Simulation summary

Compound	Space group	Functional	Result
RuLu3	Pnma, No. 62	r2SCAN	incompressibility 73 GPa
SnPtPmLi	F-43m, No. 216	r2SCAN	shortest Li–Pm bond length 2.95 Å; shortest Li–Sn bond length 2.95 Å; shortest Pm–Pt bond length 2.95 Å